Formula; Symmetry; Case; Theory; Result
As2 Ba1 Sr1(11-20) surface; P-62m; a half layer of Sr termination above 2 Ba, from the bulk band edges; HSE; ionization energy 2.82 eV
Ta1 Te2; P6_3/mmc; layer: kind 2 of 2; r²SCAN+rVV10; "E_exf per unit area 24.0 meV Å⁻²; exfoliation energy 95 meV atom⁻¹; single-layer ionization energy (IE) 5.25 eV"
Li1 N3 Si2; Cmc2_1; Fe_Li defect, in the growth regime where the defect forms most readily; r²SCAN with HSE06 band edges; "charge-state +3 formation energy (EF at the VB maximum) -2.31 eV; charge-state +2 formation energy (EF at the VB maximum) -2.60 eV; charge-state +1 formation energy (EF at the VB maximum) -1.49 eV; charge-state 0 formation energy (EF at the VB maximum) 2.29 eV; charge-state -1 formation energy (EF at the VB maximum) 7.14 eV; charge-state -2 formation energy (EF at the VB maximum) 12.86 eV"
Ni1 O6 Ru1 Sr1(021) surface; C2; O termination above O and Ni, from the bulk band edges; r²SCAN+U; ionization energy 5.99 eV
As1 Mg1 Na1(100) surface; P4/nmm; As1 Mg1 Na1 termination above As1 Mg1 Na1; r²SCAN; "shift of the outer Na atoms toward the vacuum, relative to the slab midplane -0.30 angstrom; shift of the outer Mg atoms toward the vacuum, relative to the slab midplane -0.04 angstrom; shift of the outer As atoms toward the vacuum, relative to the slab midplane -0.06 angstrom"
Ca1 O8 V2 Zr1; I-4m2; Al_Zr defect; r²SCAN with HSE06 band edges; "number of unpaired electrons in the +2 charge state 1; number of unpaired electrons in the +1 charge state 0.00; number of unpaired electrons in the 0 charge state 1; number of unpaired electrons in the -1 charge state 0.00"
Ag2 Br6 Re1; R-3; -; r²SCAN+rVV10; "calculated monolayer band gap 1.37 eV; calculated minimum vertical band gap of the free-standing layer 1.37 eV; calculated single-layer band gap including spin-orbit interaction 1.21 eV"
As4 Hf1 La2 Y1(111) surface; P2/m; As termination above La2YHfAs2; r²SCAN+rVV10; workfunction 3.41 eV
Se4 Ti1 Zr1; C2/m; -; r²SCAN+rVV10; "E_exf per unit area 20.2 meV Å⁻²; exfoliation energy 79 meV atom⁻¹; single-layer ionization energy (IE) 5.63 eV; 1L electron affinity 5.46 eV"
Co1 Cr4 Ni1 S8(100) surface; F-43m; Cr2S4 termination above Co, Cr2S4 and Ni, from the bulk band edges; HSE; conduction band minimum below the vacuum level 5.37 eV
As1 Ba6 Pt2; C2/m; -; r²SCAN+rVV10; net spin moment μS from a spin-orbit calculation 0.41 μB per formula unit
UTeS; Pnma; (100) surface, ending in Te over S; r²SCAN; mean tensile surface stress (τ11 + τ22)/2 2.1 N/m